compound & system & method & remark & W_sep for cleavage within the Cu, interfacial Cu layer left on the interface [J m-2] \\
\hline
coincidence interface of Cu(111) with β-Si3N4(0001) & surface cell ratio 9:1, misorientation 0°, ε1 = -0.3% and ε2 = -0.3% in Si3N4 & r²SCAN & not checked against measurements; an idealized interface & 2.68 \\